Simulation summary

β-V2N
functional: DFT (PBEsol)
density: 6.31 g/cm3
E_hull (compound itself excluded from the hull): -120 meV atom⁻¹
D(EF): 0.53 per eV per atom
experimental value: density = 5.99 g/cm³

Sr6YGa(BO3)6 [R-3]
functional: r²SCANh
formation energy per atom: -3.07 eV/atom